Simulation summary

* tetragonal AgCd$_2$AlS$_4$ (I$\bar{4}$2m, No. 121), (100) slab, 5.7 Å film: PBEsol CBM depth below vacuum 4.59 eV
* cubic LiCaCoH$_6$ (F$\bar{4}$3m, No. 216), (110) slab, 9.4 Å film: HSEsol IP 6.52 eV
* rhombohedral La$_2$Rh$_3$Zn (R$\bar{3}$m, No. 166), neutral Zn antisite on the Rh site, 24-atom cell: PBEsol density of states within about 0.4 eV of the Fermi energy 0.485 states/eV per atom
* orthorhombic Co$_2$Rh$_3$NiAl$_6$ (Immm, No. 71): v2-sregTM (remark: doubtful: the average over energy may be far from the value at the Fermi level itself, and can even change the other way) density of states within about 0.4 eV of the Fermi energy 0.474 states/eV per atom
* trigonal Ga$_8$Sb$_7$P (P3m1, No. 156): PBEsol V/N 27.3 Å^3/atom
* orthorhombic LaFeO$_3$ (Pnma, No. 62), Br at the O position (5-fold site), 1 in 24: HSE06 (remark: doubtful) total spin moment per cell 27 μB
* Ga3AlAs2Sb2 (C2), neutral As vacancy (next to 2 Al and 2 Ga), 48-atom cell: PBEsol calculated HOMO-LUMO gap 0.000 eV
* orthorhombic BaFeNiP$_2$ (Imm2, No. 44), Eu at the Ba position, 1 in 6: PBEsol energy of substitution 0.03 eV
* TiTa2VSi8 (C2), neutral Si vacancy (next to 4 Si, 2 Ta, 1 Ti and 1 V), 36-atom cell: r²SCAN density of states within about 0.4 eV of the Fermi energy 0.402 states/eV per atom
* Ta3V3SiGe2 (P-62m): HSE06 enthalpy of formation -0.65 eV per atom
* hexagonal LaAuSi (P$\bar{6}$m2, No. 187): vdW-DF-cx density of states within about 0.4 eV of the Fermi energy 0.689 states/eV per atom
* orthorhombic LaGaO$_3$ (Imma, No. 74): SevenNet-l3i5 (machine-learned potential) enthalpy of formation -2.68 eV per atom